Calculated properties

orthorhombic MgCdSe2 (magnesium cadmium selenide) [Pmc21, orthorhombic], zinc on the cadmium site (Zn_Cd), substituted fraction x = 1/8
functional: GGA-PBEsol
ΔE_sub: -0.12 eV

orthorhombic Au-Cu compound Au6Cu5 [Immm, orthorhombic], cadmium on the gold site (Cd_Au) (next to 5 Au and 6 Cu), substituted fraction x = 1/18
functional: r2SCAN+SOC
remark: doubtful: it includes the strain energy of another functional's geometry
ΔE_sub: -0.13 eV